PBEsol ΔSCF on r2SCAN+rVV10 geometries run on Si(100)-(2×1) with two F atoms per dimer, one at each end, O atom (in C5H13AlO; bonded to C and Al, and to Si of the surface) of reacted AlMe2(OiPr) (turned into C5H13AlFO (with F from the slab, on Si)), θ = 0.85 nm⁻² (remark: its lab check passed, but had no case like this; other products may be lower) finished: O 1s core-electron binding energy (CEBE) from the adsorbate-free substrate's vacuum level on a scale anchored to one measured line = 538.65 eV
r2SCAN ΔSCF on r2SCAN+rVV10 geometries run on bare α-Al2O3(0001), surface O atom (bonded to 2 Al, and to Si of the adsorbate; 0.1 Å above the adsorbate-free surface's top heavy atom) beside reacted SiH2Cl2 (split into SiH2 (on O) and 2 × Cl (on Al)), coverage 0.73 per nm² (remark: its lab check passed, but had no case like this; other products may be lower) finished: O 1s core-electron binding energy (CEBE) from the adsorbate-free substrate's vacuum level on a scale anchored to one measured line = 536.58 eV, oxygen 1s core-electron binding energy shift (ΔCEBE) from the same level in the substrate = 1.24 eV, ΔBE_initial(O 1s) vs. substrate peak = 1.07 eV, screening component of the substrate-referenced oxygen 1s binding-energy shift = 0.17 eV